Task: estimate the rev-vdW-DF2//r2SCAN+rVV10 result for the reaction [C8H17O3P]H* + MoO2Cl2 → [C8H17O3P]MoO2Cl* + HCl at a full inhibitor layer of octylphosphonic acid (bound by OctPO3H2 → OctPO3H2*; 4.5 per nm²) on OH-terminated amorphous Al<sub>2</sub>O<sub>3</sub> (7.2 OH nm⁻²) (1.11 nm² cell) (remark: not checked against measurements; from a constrained structure, not a true saddle; one patch of a glass that a learned potential made; the constraint may raise the top; the products lie above the transition state; the reference layer relaxed to a lower form; the slab has a lower form).
Answer: E<sub>TS</sub> − E(separated reactants) 1.11 eV

Task: estimate the transition-state theory on optB88-vdW//r2SCAN+rVV10 result for the reaction MoOCl4 → MoCl4* + O* on Si(100)-(2×1) with one Si–NH<sub>2</sub> and one Si–H per dimer and all Si–NH<sub>2</sub> sites along the same edge of the row (1.18 nm² cell, gas at 10 Pa) (remark: r2SCAN+rVV10 missed its lab check on sticking probabilities; an electron probably moves on adsorption; with estimated vibrations).
Answer: Arrhenius activation energy referenced to the adsorbed state at 250 °C 0.92 eV and log10 of the forward rate constant from the adsorbed state (s⁻¹) at 250 °C 5.0